Calculations on Ti substituting for Y in LaY2Ni4Zn2 (space group C2/m) (1 in 8) with mBEEF (remark: doubtful: it includes the strain energy of another functional's geometry) yield a substitutional energy of 0.95 eV. Calculations on Sn substituting for Bi in Ti2Bi (space group I4/mmm) (1 in 10) with LDA (remark: doubtful: it includes the strain energy of another functional's geometry) yield a substitutional energy of -0.39 eV. With MACE-MPA-0 (machine-learned potential), we obtain for a Se substitutional on Br (next to 2 Ca) in CaRb2Br4 (space group C2/m) (site fraction 1/20) a substitutional energy of 1.82 eV. With HSE06, we obtain for a F substitutional on S in TiS (space group P63/mmc) (site fraction 1/18) a substitutional energy of 0.16 eV. Calculations on Sb substituting for Ti in Rb2Cu2TiS4 (space group P42/mcm) (1 in 4) with r²SCAN yield a substitutional energy of 6.07 eV. With GAM, we obtain for a Se substitutional on Cl (next to 2 Mn) in MnFr2Cl4 (space group I4/mmm) (site fraction 1/16) (remark: doubtful: it includes the strain energy of another functional's geometry) a substitutional energy of 3.71 eV. With r²SCAN, we obtain for a Ga substitutional on Ni in NiSi (space group Pmmn) (site fraction 1/16) a substitutional energy of 3.12 eV. Calculations on Rh substituting for Co in ScHfRuCo (space group F-43m) (1 in 8) with HSE06 (remark: doubtful: the cells may be in different spin or electronic states, so their differences needn't come from the stated change) yield a substitutional energy of -5.76 eV. Calculations on a Pb substitutional on In in InS (space group Pnnm) (site fraction 1/16) with r²SCAN (remark: doubtful) yield a substitutional energy of 1.13 eV. With mBEEF, we obtain for Ir substituting for V in CaV2O5 (space group Pmmn) (1 in 8) (remark: doubtful: it includes the strain energy of another functional's geometry) a substitutional energy of 8.07 eV. With HSE06, we obtain for an Al substitutional on Si (site 2 of 4) in ordered Ge0.6Si0.4 (space group Imm2) (site fraction 1/20) a substitutional energy of 0.62 eV. Calculations on a Rb substitutional on Ba (7-fold site) in MgBa2As2 (space group Cmc21) (site fraction 1/12) with r²SCAN+rVV10 yield a substitutional energy of 2.49 eV. With SCAN, we obtain for an I substitutional on Te (next to 3 Pb and 3 Sn) in SnPb3Te4 (space group R-3m) (site fraction 1/16) (remark: doubtful: it includes the strain energy of another functional's geometry) a substitutional energy of 0.22 eV. With PET-OMat-S (machine-learned potential), we obtain for Cd substituting for In (site 3 of 3) in In5Al2As7 (space group I-4m2) (1 in 10) a substitutional energy of 0.68 eV. Calculations on a Nb substitutional on Hf in IrHfCa (space group P4/nmm) (site fraction 1/8) with r²SCAN+SOC yield a substitutional energy of 0.72 eV. With TM, we obtain for a Ni substitutional on Pt in PtY2Si3 (space group P6/mmm) (site fraction 1/4) a substitutional energy of 0.85 eV. Calculations on a Bi substitutional on Zr (site 1 of 2) in SnZr4S8 (space group R-3m) (site fraction 1/8) with HSE06 yield a substitutional energy of 4.01 eV. With PET-OMat-S (machine-learned potential), we obtain for Hf substituting for Sc in ScCu6Si2 (space group P4/mmm) (1 in 4) a substitutional energy of 0.31 eV. With OFR2, we obtain for Br substituting for Se in Ga2Se2Te (space group I41md) (1 in 16) (remark: doubtful: it includes the strain energy of another functional's geometry) a substitutional energy of 1.16 eV. Calculations on a Sn substitutional on Bi in BiPt2Te3 (space group P-3m1) (site fraction 1/6) with r²SCAN+D3(BJ)+SOC (remark: doubtful: it includes the strain energy of another functional's geometry) yield a substitutional energy of -0.19 eV. Calculations on a Si substitutional on Ge (5-fold site) in ZnIr4Ca2Ge3 (space group C222) (site fraction 1/9) with r²SCAN yield a substitutional energy of -0.86 eV. With HSE06, we obtain for a Bi substitutional on Cr (site 2 of 2) in CrRbCl3 (space group C2/c) (site fraction 1/8) (remark: not the ground state) a substitutional energy of 2.68 eV. With r²SCAN, we obtain for a Lu substitutional on Sc in Ga3Ir2Sc3 (space group P31m) (site fraction 1/9) a substitutional energy of 0.14 eV. With r²SCAN-L, we obtain for a Ga substitutional on In (next to 3 As and 1 P) in Al4In2P3As3 (space group P3m1) (site fraction 1/8) (remark: doubtful: it includes the strain energy of another functional's geometry) a substitutional energy of -0.42 eV.